{"formula": "a free-standing (111) film of 6 cation layers cut from polar orthorhombic (Pca21) ZrO2", "case": "polar axis c, bare", "xc": "r2SCAN+rVV10", "remark": "not checked against measurements; the k-mesh can miss a band edge", "ionisation energy of the positively polarised face [eV]": 5.34, "ionisation energy at the polarisation's negative face [eV]": 7.17, "EA of the positively polarized surface [eV]": 2.84, "E_ea (negatively polarised face) [eV]": 4.67, "calculated energy gap (counting any surface states) [eV]": 2.50}
{"formula": "slab model of the orthorhombic Pbcn HfO2 (111) surface (free-standing, 8 cation layers)", "case": "indexed on a 4.9 × 5.7 × 5.2 Å cell, bare", "xc": "one-shot HSE06 on r2SCAN+rVV10 orbitals and geometries", "remark": "not checked against measurements; the k-mesh can miss a band edge", "average ionization potential of the two surfaces [eV]": 7.79, "electron affinity χ (two-surface average) [eV]": 2.05, "calculated energy gap (counting any surface states) [eV]": 5.74}
{"formula": "slab model of the monoclinic Hf0.5Zr0.5O2 (-101) surface (P21/c, free-standing, 8 cation layers)", "case": "Hf and Zr in alternate planes, with 1 × (O replaced by 2 F) on each face per 35 Å² cell", "xc": "HSE06 on r2SCAN+rVV10 geometries", "remark": "not checked against measurements; the k-mesh can miss a band edge", "average ionization potential of the two surfaces [eV]": 9.48, "electron affinity χ (two-surface average) [eV]": 3.96, "calculated energy gap (counting any surface states) [eV]": 5.53}